bare W(110), surface W atom (bonded to 10 W, and to Si and I of the adsorbate; 0.1 Å above the adsorbate-free surface's top heavy atom; one of 2 alike) beside reacted SiI4 (split into Si (on W) and 4 × I (on W)), coverage 0.88 per nm² by r²SCAN ΔSCF on r²SCAN+rVV10 geometries (remark: its lab check passed, but had no case like this; other products may be lower) => core-level W 4f7/2 binding energy (from the Fermi level, calibrated to one measured line) 31.21 eV, core-level W 4f7/2 binding-energy shift (relative to the substrate's own line) -0.18 eV, initial-state part of the W 4f7/2 shift (relative to the substrate's own line) -0.09 eV, final-state (screening) part of the W 4f7/2 shift (relative to the substrate's own line) -0.09 eV